Calculations on a SrO2(001) [I4/mmm]/GaN(10-10) [P63mc] junction with r2SCAN+rVV10 yield a work of separation of 0.73 J/m², a shortest distance across of 2.16 Å and an interface dipole of -1.26 eV.

With r2SCAN+rVV10, we obtain for Pnma YScO3(100) on P-43m Cu3TaS4(110) a work of separation of 1.14 J/m², a shortest distance across of 1.80 Å and an interface dipole of 0.01 eV.

Calculations on a Co(110) [Fm-3m]/Sr2PdO3(001) [Immm] junction with r2SCAN+rVV10 (remark: this method failed a lab check: work of separation) yield a work of separation of 1.76 J/m².

With r2SCAN+rVV10, we obtain for a NbGe2(0001) [P6222]/Sn(110) [I41/amd] junction a work of separation of 1.89 J/m², a shortest distance across of 2.72 Å and a contact potential of -0.39 eV.